DFT results

AlN2Ti6Tl [Fm-3m] was studied in DFT (PBEsol) (remark: doubtful: it includes the strain energy of another functional's geometry), where its mixing energy relative to Ti3TlN and Ti3AlN in the Pm-3m structure equals 10.37 meV/atom.